DFT results

compound, symmetry, system, method, remark, result
elementary step cyclo[C(CH3)CH2CH2CH2CH]* → cyclo[C(CH3)CH2CH2CHCH]* + H* on the Ir(211) surface, -, -, rev-vdW-DF2, not checked against measurements, reaction energy (each species adsorbed separately) -0.64 eV
amorphous InGaZnO4 of low density (5.24 g/cm³), -, "Ga atom (bonded to 5 O; to 4 O without the defect; 2.84 Å from the defect) at an O vacancy (charge +2; the missing O was bonded to 1 In, 1 Ga and 1 Zn; nearest metals In at 2.2 Å, Zn at 2.2 Å, Ga at 2.8 Å, Zn at 3.1 Å and In at 3.5 Å)", r2SCAN, such values missed their lab check; a learned potential made the glass; includes a lasting rearrangement of the glass, quadrupole coupling C_Q of ⁷¹Ga -20.6 MHz; field-gradient asymmetry η 0.34
B3 aluminum phosphide, -, "Ti interstitial defect, atoms exchanged with reservoirs of the pure elements", rev-vdW-DF2 with HSE06 band edges, a lower state may be missing; not checked against measurements, formation energy with Fermi level in mid gap 1.48 eV; most stable charge with Fermi level in mid gap 1 e
OH-terminated m-ZrO2(-111) (4.5 bridging OH nm⁻²), -, "surface Zr atom (bonded to 6 O, and to B of the adsorbate; 1.5 Å below the adsorbate-free surface's top heavy atom) beside reacted B2H6 (rearranged), surface coverage 0.75 nm⁻²", PBEsol ΔSCF on r2SCAN+rVV10 geometries, "its lab check passed, but had no case like this; other products may be lower; less sure for a transition metal in a compound", core-level Zr 3d5/2 binding-energy shift (relative to the substrate's own line) 0.27 eV
the reaction SiCl2SiCl3* → SiCl3* + SiCl2* on Si-terminated PtSi(011) (axes b < a < c), -, -, r2SCAN+rVV10//rev-vdW-DF2, not checked against measurements, reaction energy (each species adsorbed separately) -0.56 eV
wurtzite AlN with Sb on 33.3% of the cation sites, -, "stress-free, one quasi-random Al32Sb16N48 cell", r2SCAN+rVV10, "the gap is narrow, which makes responses unsure; linear only in small fields", static permittivity perpendicular to c (at fixed strain) 25.22; static permittivity along c (at fixed strain) 28.16
amorphous indium gallium oxide with an atomic In:Ga ratio of 2:1, -, "In atom (bonded to 6 O at 2.08 to 2.50 Å), no defects, quench #2", r2SCAN with semicore states, "such values missed their lab check, which had only other elements; a learned potential made the glass", quadrupole coupling C_Q of ¹¹⁵In 258 MHz
the gas-phase reaction ZnCl2(py) → ZnCl2 + pyridine, -, py: pyridine, a collision-limit estimate on PBE0-D3(BJ), not checked against measurements, log10 of an upper bound on the high-pressure rate constant in s⁻¹ (200 °C) 5.7; log10 of an upper bound on the high-pressure rate constant in s⁻¹ (300 °C) 7.7; log10 of an upper bound on the high-pressure rate constant in s⁻¹ (400 °C) 9.2
amorphous SiO2 surface with a coverage of 4.1 OH/nm², -, "etch step (*O)2Si(OH)2 + HF(g) → (*O)SiF(OH)2 + *OH (HF breaking the Si-O back bond; once the site has reacted with 1 H2O), reaction site: Si, initial bonds to O: 1.61, 1.63, 1.63 and 1.63 Å, bond broken: 1.63 Å, cell area: 1.45 nm²", r2SCAN+rVV10, "not checked against measurements; one patch of a glass that a learned potential made; one site of one small amorphous model; the surface is metastable, as it has a lower form", "adsorption energy before reaction (negative if bound) -0.65 eV; reaction energy (from the separated reactants to the product) -0.44 eV; reaction energy (from the separated reactants to the product, at the best site found) -0.69 eV"
gaseous CrF4, -, -, ωB97M-V//PBE0-D3(BJ), -, energy of the broken-symmetry singlet relative to the triplet 59.1 kJ/mol
"6-atom Mo cluster on the β-Si3N4(10-10) surface with NH2 and NH groups at 4.5 and 4.5 per nm², respectively", -, most stable 3D or vertical isomer, r2SCAN+rVV10, may include a change of the surface itself, shortest Mo-Mo distance within the cluster 2.23 Å; shortest distance to a surface N atom 2.27 Å; net Bader charge on the cluster 0.19 e; net Hirshfeld spin moment on the cluster 0.0 μB; adhesion energy against the free cluster frozen in this shape (positive if bound) 5.07 eV
"Ga-substituted SiGe (F-43m, 3.7% Ga occupancy on the Ge site, 8.7×10²⁰ cm⁻³)", -, "ordered alloy supercell, periodic charge-neutral doping, pristine r2SCAN lattice constants, SOC not included", r2SCAN, not checked against measurements, calculated band gap of the undoped host 0.774 eV
electron-impact ion-pair formation from gas-phase Te(OH) giving Te⁺ + OH⁻, -, -, PBE0-D3(BJ)//ωB97X-D3(BJ), not checked against measurements, thermochemical threshold energy at 0 K 10.00 eV
ZrB2 (zirconium diboride), #191, "Ru diffusion via vacancies, occupying the Zr lattice site, associated with a missing Zr atom", PBEsol on r2SCAN geometries, not checked against measurements; an upper bound; activation energies built on it missed their lab check, migration barrier (within the (001) plane) 5.31 eV; upper bound on the migration barrier (in all three dimensions) 7.98 eV; top of the highest hop in which the guest moves (above the lowest guest-vacancy pair) 4.27 eV
an intermediate of the gas-phase ligand exchange Nb((CH3)3CN)(N(CH3)2)3 + BH3 → NbH((CH3)3CN)(N(CH3)2)2 + BH2N(CH3)2, -, "singlet, with both the old and the new bonds", r2SCAN-D4//ωB97X-D3(BJ), not checked against measurements, enthalpy at 298 K relative to the separated reactants -198.0 kJ/mol
CuAl2, I4/mcm, "Mg on Al's site, rich limits set by the pure elements or spontaneous vacancies, ignoring other compounds", optB86b-vdW on r2SCAN geometries, not checked against measurements, "solution energy (Cu-rich, Mg from bulk Mg) -0.09 eV; solution energy (Al-rich, Mg from bulk Mg) 0.15 eV"
one extra Ga atom in amorphous SiC:H containing 42% H, -, "defect charge +1, EF at mid-gap, mean over cells (lowest-energy site in each)", HSE06 on r2SCAN geometries, not checked against measurements; the glass is a bond-switching model, solution energy (against a free Ga atom) -0.53 eV
amorphous In-Ga-Zn-O (In:Ga:Zn = 3:2:1), -, "Ga atom (bonded to 4 O at 1.83 to 1.86 Å), no defects, quench #2", LAK on r2SCAN geometries, "such values missed their lab check; a learned potential made the glass; the sign means little, as η is near 1", quadrupole coupling C_Q of ⁷¹Ga -10.9 MHz
gaseous CoI(CO), -, name: carbonyliodocobalt, ωB97M-V//ωB97X-D3(BJ), "not checked against measurements; unsure, as CCSD(T) disagrees; spin-contaminated", adiabatic electron affinity 1.72 eV
Mo3Al intermetallic, #223, "(211) facet, outer planes as cut: Al2Mo2/Mo2/Mo2/Al2Mo2 at depths of 0.0/0.5/1.5/2.0 Å", optB88-vdW//rev-vdW-DF2, not checked against measurements, work function 4.15 eV
fluorinated silicate glass (SiOF) containing 7 at.% F (Si36F8O68 cell), -, "one NH3 molecule, at the minimum-energy site of one simulation cell, centre 2.38 Å from the closest atom of the guest-free glass, closest contact N···Si = 1.99 Å", rev-vdW-DF2 on r2SCAN+rVV10 geometries, not checked against measurements; the glass is a bond-switching model, "solution energy (from the free gas, negative if bound) -0.60 eV"
interstitial sulfur in the asymmetric Σ75 52.2° grain boundary (3 -4 0)/(2 -11 10) of body-centred cubic molybdenum, -, "MLIP stability rank 3/93 (rank 1 most stable), solute coverage 0.67 atoms/nm²", PBEsol + Landauer transport, the same calculation in r2SCAN missed its lab check on pure metals' clean boundaries, specific resistance added to the clean boundary's 0.037 fΩ m²; specific resistance 0.944 fΩ m²; mean electron reflection probability (incident from the (3 -4 0) grain) 53.8 %; mean electron reflection probability (incident from the (2 -11 10) grain) 53.1 %; Landauer conductance per area 0.5662 ×10¹⁵ S/m²
gas-phase dissociation AlMe2(nBu) → AlMe(nBu) + CH3, -, -, CCSD(T)//ωB97X-D3(BJ), not checked against measurements, bond dissociation energy at 0 K 3.55 eV
(2×1)-reconstructed Si0.5Ge0.5(100) surface with each dimer atom terminated by one chlorine atom, -, "etch step (*Ge)SiCl3 + HCl(g) → *GeH + SiCl4(g) (HCl breaking the last Si-Ge back bond; once the site has reacted with 2 HCl), reaction site: Si, initial bonds to Cl: 2.03, 2.03 and 2.04 Å, to Ge: 2.43 Å, bond broken: 2.43 Å, cell area: 1.22 nm²", r2SCAN+rVV10, includes the strain of a crowded layer; may include the relief of strain in an etched pit; one random arrangement of the alloy; other bonds change too, length of the new Ge-H bond in the product 1.53 Å
bare α-Al2O3(0001), -, "surface Al atom (bonded to 3 O, and to C of the adsorbate; 0.4 Å above the adsorbate-free surface's top heavy atom) beside intact adsorbed hexafluorobutadiene, coverage 0.73 per nm²", r2SCAN on r2SCAN+rVV10 geometries, -, "Bader charge of Al (ground state) 2.44 e; Bader charge of Al (with the core hole, counting its charge) 2.80 e"
the reaction Al(Me-amd)(CH3)2* → Al(Me-amd)(CH3)* + CH3* on Al/Sc-terminated Al3Sc(111), -, "Me-amd: N,N'-dimethylacetamidinate", harmonic transition-state theory on r2SCAN+rVV10//rev-vdW-DF2, the same calculation in rev-vdW-DF2 missed its lab check on barriers, "log10 of the forward rate constant in s⁻¹ (200 °C) 8.1; log10 of the forward rate constant in s⁻¹ (300 °C) 9.1; log10 of the forward rate constant in s⁻¹ (400 °C) 9.8; log10 of the backward rate constant in s⁻¹ (300 °C, per site at unit coverages) 5.1; log10 of the reaction probability per collision from the gas (300 °C) -0.5"
Al3Ti (titanium trialuminide), #139, "Ti_Al antisite paired with an Al interstitial, most stable of the geometries considered, tetragonal D0_22 (tI8) lattice", PBEsol + dilute-defect thermodynamics, not checked against measurements, effective (Arrhenius) formation energy at 300 °C (stoichiometric crystal) 4.09 eV; effective (Arrhenius) formation energy at 300 °C (0.2 at.% excess Al) 5.04 eV; effective (Arrhenius) formation energy at 300 °C (0.2 at.% excess Ti) 3.13 eV
sinoite (disilicon dinitride oxide), -, "Si-site B next to an O vacancy, charge -1, atom: B with 3 N at 1.49 to 1.50 Å, part of the defect", HSE06 ΔSCF on r2SCAN geometries, "such values missed their lab check, which had only other elements", core-level B 1s binding-energy shift (relative to B on Si's site at charge -1) -0.32 eV
gas-phase dissociation Nb(NtBu)(NEt2)2 → Nb(NEt2)2 + NtBu, -, -, ωB97M-V//ωB97X-D3(BJ), not checked against measurements, bond dissociation energy at 0 K 5.35 eV
polar orthorhombic Hf0.5Zr0.5O2 (space group 29) with cation-site Eu at 18.8% and compensating O vacancies on 4.69% of the O sublattice, -, "stress-free, Hf13Zr13Eu6O61 SQS supercell, one configuration", HSE06, the polar phase is strongly distorted; a more distorted form of the stress-free polar phase is lower, mean static permittivity (at fixed strain) 24.6; static permittivity along the long axis a (at fixed strain) 21.1; static permittivity along b (at fixed strain) 24.2; static permittivity along the polar axis c (at fixed strain) 28.6
RP Sr4Hf3O10, -, "P21/c, cell relaxed at zero pressure", PBEsol, not checked against measurements; the Ruddlesden-Popper cell can't hold tilts that may lower it, "lowest zone-center optical phonon (34-atom cell, no LO-TO splitting) 58 cm-1; highest zone-center optical phonon (34-atom cell, no LO-TO splitting) 805 cm-1"
bixbyite yttrium oxide, -, "Y-site Cu, 8a site, 6-fold coordinated by O, average neighbour distance 2.28 Å, with elemental reservoirs", HSE06, a hybrid suits this metal reservoir poorly; not checked against measurements, formation energy with Fermi level at valence band top (charge -2) 14.93 eV